First-principles data

With r2SCAN+U, we obtain for AuCo7As16O48 (space group P1) a density of 5.84 g/cm³ and an energy above competing phases of 60 meV/atom.
With r²SCAN, we obtain for LiPr2TaO6 (space group P21/c) a density of 7.37 g/cm³ and an energy above competing phases of -5 meV/atom.
With r²SCAN, we obtain for Ir2Nd2O7 (space group Imm2) (no spin) a density of 9.33 g/cm³ and a states at Fermi level of 0.394 per eV per atom.
Calculations on BiTa8Te (space group I4mm) with r2SCAN+rVV10 yield a density of 14.23 g/cm³, an energy above competing phases of 24 meV/atom, a cohesive energy of 7.23 eV/atom and a states at Fermi level of 0.74 per eV per atom.
With r²SCAN, we obtain for PtBi2O4 (space group P4/ncc) a density of 9.95 g/cm³, an energy above competing phases of 26 meV/atom, a cohesive energy of 4.14 eV/atom and a states at Fermi level of 0.15 per eV per atom.
Calculations on Co7Al (space group Fm-3m) with r²SCAN yield a density of 8.21 g/cm³, an energy above competing phases of 69 meV/atom, a cohesive energy of 4.65 eV/atom and a states at Fermi level of 0.72 per eV per atom.
Calculations on Ga3CuO5 (space group C2/m) with r2SCAN+U+rVV10 yield a density of 6.10 g/cm³ and an energy above competing phases of 14 meV/atom.
In experiments on GeS2 (orthorhombic, Fdd2), the density is 2.94 g/cm³ (single crystal). With vdW-DF-cx, we obtain for GeS2 (space group P-3c1) a density of 3.67 g/cm³ and an energy above competing phases of 73 meV/atom.
Measurements on Be2SiO4 (phenakite, R-3) find a density of 2.99 g/cm³ (mineral specific gravity). Calculations on Be2SiO4 (space group I-42d) with r²SCAN yield a density of 3.22 g/cm³, an energy above competing phases of 75 meV/atom and a cohesive energy of 6.31 eV/atom.
With r2SCAN+rVV10, we obtain for BeCu2SiS4 (space group I-4) a density of 3.70 g/cm³, an energy above competing phases of -17 meV/atom and a cohesive energy of 4.40 eV/atom.
With GGA-PBEsol, we obtain for Th6N5F (space group C2/m) a density of 12.27 g/cm³, an energy above competing phases of 50 meV/atom and a states at Fermi level of 0.42 per eV per atom.
With r2SCAN+rVV10, we obtain for HfCdMgTe4 (space group I-4) a density of 5.55 g/cm³, an energy above competing phases of 190 meV/atom and a cohesive energy of 3.51 eV/atom.
With r²SCAN, we obtain for Ir2Mg (space group P63/mmc) a density of 14.00 g/cm³, an energy above competing phases of 16 meV/atom, a cohesive energy of 5.64 eV/atom and a states at Fermi level of 0.73 per eV per atom.
With r²SCAN, we obtain for Ba3SrHf4O12 (space group Im-3m) a density of 8.10 g/cm³, an energy above competing phases of 11 meV/atom and a cohesive energy of 7.03 eV/atom.
With r²SCAN, we obtain for VAl2LiN4 (space group I-42m) a density of 3.28 g/cm³, an energy above competing phases of 64 meV/atom and a cohesive energy of 5.33 eV/atom.
Calculations on Cu3Rb2O4 (space group I4/mmm) with r2SCAN+U+rVV10 yield a density of 4.64 g/cm³, an energy above competing phases of 52 meV/atom and a states at Fermi level of 0.10 per eV per atom.